OH/H-terminated Si0.5Ge0.5(100) (Si-OH and Ge-H on every dimer, alternating from side to side along the row), reaction MoCl5 → MoCl4* + Cl* (opening one of the surface's Si-Ge bonds), surface cell area 1.22 nm²
functional: HSE06-D3(BJ)//r2SCAN+rVV10
remark: not checked against measurements; one random arrangement of the alloy
reaction energy (from the separated reactants to the adsorbed products, with the surface annealed): -2.32 eV